crystal	symmetry	case	method	defect formation energy [eV]
ordered HfSe₁.₅Te₀.₅	Cm	neutral Hf vacancy (VHf) (next to 6 Se), 36-atom supercell, referenced to the pure elements	PET-OMAD-S+D3(BJ) (machine-learned potential)	5.89
Zr₄InC₂Se	P6̄m2	neutral Zr vacancy (VZr) (site 1 of 2), 32-atom supercell, referenced to the pure elements	DFT-r2SCAN	4.54
CuCr₅Se₈	I4̄m2	neutral Cr vacancy (VCr) (6-fold site), 28-atom supercell, referenced to the pure elements	DFT-PBEsol	2.03
ordered MoS₁.₅Te₀.₅	P2/m	neutral H at an interstitial site (Hᵢ), 24-atom supercell, referenced to the pure elements	rVV10	1.25